Computed values

At the DFT-PBE level, an ultrathin sheet of platinum disulphide (PtS2) shows an IP of 6.3 eV. At the PBE0@PBE level, a sheet of Sn3SO6 (on the lattice of Pb3SO6) shows an IP of 6.7 eV.